At the DFT (r2SCAN) level, yttrium tin sulfide (Y5SnS4) (I4/m, no. 87) shows an ε1 at 633 nm of 2.5 and an absorptive part ε2 of the complex permittivity for 633 nm light of 5.2.
According to r2SCAN+rVV10, strontium aluminum arsenide (SrAl2As2) (R-3m, no. 166) has a nearest-neighbour bond length d(Al–As) of 2.53 Å and a nearest-neighbour bond length d(Sr–As) of 3.12 Å.
According to DFT (r2SCAN), Sr2NiBiN (P4/mmm) has a bismuth electric field gradient (EFG) asymmetry parameter of 0.00, a magnitude of e²qQ/h at the Bi site of 821 MHz, a max. NQR freq. (Bi) of 137 MHz, a principal EFG component Vzz at the N site of -3.90 ×10²¹ V/m², a nitrogen electric field gradient (EFG) asymmetry parameter of 0.00 and a magnitude of e²qQ/h at the N site of 1.93 MHz.
At the DFT (r2SCAN) level, As1 Er1 Te1 (Pnma, no. 62) shows a smallest arsenic–arsenic separation d_min of 2.60 Å, a nearest-neighbour bond length d(Er–As) of 2.97 Å and a nearest-neighbour bond length d(Er–Te) of 3.09 Å.